Simulation summary

## Zr4O2N3 in R-3m
r2SCAN results
net spin moment: 0.00 μB/atom

## triclinic Co$_{3}$NiSn$_{6}$Te$_{6}$ in P1
r2SCAN results
remark: the magnetic order is undecided
net spin moment: 0.03 μB/atom

## rhombohedral CaYZn$_{17}$ in R3m
r2SCAN results
net spin moment: 0.00 μB/atom

## rhombohedral BaF$_{6}$Si in R$\bar{3}$m
r2SCAN+rVV10 results
net spin moment: 0.00 μB/atom

## orthorhombic Br$_{2}$Pb in Pca2$_{1}$
HSE06+D3 results
net spin moment: 0.00 μB/atom

## cubic Pd$_{7}$Se$_{4}$ in P$\bar{4}$3m
r2SCAN results
net spin moment: 0.00 μB/atom

## trigonal GaNi$_{2}$ReTi$_{2}$ in P$\bar{3}$m1
r2SCAN results
net spin moment: 0.00 μB/atom

## monoclinic CdMg$_{2}$Te$_{3}$ in Cc
r2SCAN+rVV10 results
net spin moment: 0.00 μB/atom